First-principles data

MS2 predicts that orthorhombic NiPt in No. 38 (-0.5% uniaxial strain along [001]) has a net magnetic moment of 0.66 μB/atom. As measured, unstrained NiPt (disordered, Fm-3m) has a saturation moment per atom of 0.25 μB (disordered, vibrating sample magnetometer).

mBEEF gives Ir4CoAl5 in P4/mmm a net magnetic moment of 0.05 μB/atom.

HSE gives CaIn in Pm-3m (on the lattice of CaLi) a computed band gap of 0.00 eV.

WC predicts that tetragonal PbHgSeTe in No. 99 (remark: doubtful: it includes the strain energy of another functional's geometry) has a formation energy of -0.22 eV/atom.

PBEsol+SOC gives LuCoAl4 in Cmcm (on the lattice of LaCoAl4) a density of states within about 0.4 eV of the Fermi level of 0.411 states/eV per atom.

GGA-PBEsol predicts that tetragonal Ba₃Al₂O₆ in No. 139 has a formation energy of -2.89 eV/atom. Measurements on Ba3Al2O6 (Pa-3) find a formation enthalpy of -3522.5 kJ/mol (298 K).

LDA gives orthorhombic Mo₃VTe₈ in No. 25 (remark: doubtful) a volume of 24.3 Å³/atom.

r²SCAN predicts that Sc2In2AlN5 in R3m (R3m order with 12% unlike pairs) has a formation energy of -1.07 eV/atom.